DFT results

hexagonal LiBeSb (P6_3mc) by DFT-HSE06 => assured density-of-states mass of the electrons in HSE06 1.39 mₑ, least vertical distance from the electrons' band to the next, near its edge, in HSE06, up to 5 eV 0.63 eV, limited density-of-states mass of the electrons in HSE06 1.39 mₑ